First-principles data

r²SCAN+rVV10 run on ZnZrTe (P4/nmm) finished: highest magnetic moment on any atom = 0.17 Bohr magnetons, magnetization = 0.07 T, abs((N_↑ − N_↓)/(N_↑ + N_↓)) at EF = 13 %
DD-RSH-CAM with spin-orbit coupling run on KSbS2 (C2/c) finished: computed Eg^dir − Eg (DD-RSH-CAM) = 0.11 eV